Simulation summary

## GaAl4P2As3 (space group I-4m2), +1.5% uniaxial strain along [110], other dimensions held
PBEsol results
strain energy E_s: 1.763 meV/atom
axial stress under uniaxial loading (tensile positive): 1.721 GPa

## Zr2WS6 (space group C2/m)
r2SCAN results
theoretical E_g: 0.00 eV

## CaZn3Ga (space group I4mm)
HSE06 results
remark: doubtful: it includes the strain energy of another functional's geometry
ΔE_f: -0.27 eV atom⁻¹

## CoNi₃ (space group R3̄m, no. 166), +0.8% isotropic strain within the (0001) plane
r2SCAN results
strain perpendicular to the (0001) plane: -0.434 %

## AuInS2 (space group P-4m2)
HSE06 results
theoretical minimum direct energy gap: 0.309 eV
direction-averaged hole mass m_h (harmonic mean): 0.142 m₀

## CuSiTe3 (space group R-3)
PBEsol+DMFT results
largest screened d-shell local moment in the paramagnetic phase: 0.006 μB
maximum instantaneous local moment of a d shell: 0.274 μB
m*/m_band: 1.000

## Na₃AgTe (space group P6₃/m, no. 176)
HSE06 results
remark: doubtful
density of electronic states g(E) within roughly 0.2 eV on either side of the Fermi level: 0.186 states/eV per atom

## Bi₂Se₂IBr (space group Pm, no. 6), ε_[001] = +0.8%, uniaxial
MACE-MPA-0+D3(BJ) (machine-learned potential) results
softest optical mode frequency at q = 0 (negative if unstable): 38.06 1/cm

## Bi2S2Se (space group R3m)
MACE-MPA-0+D3(BJ) (machine-learned potential) results
atomic volume: 26.3 Å3/atom

## Sr2CrNbO6 (space group C2/m)
MACE-MPA-0 (machine-learned potential) results
remark: not the ground state; without LO-TO splitting
highest Γ-point phonon frequency: 789 1/cm

## Rb₄AuCl₃ (space group Pm3̄m, no. 221)
HSE06 results
ΔE_f: -1.57 eV atom⁻¹

## Li2O (space group Fm-3m), +4.5% uniaxial strain along [001]
HSE06 results
softest optical mode frequency at q = 0 (negative if unstable): 418.1 1/cm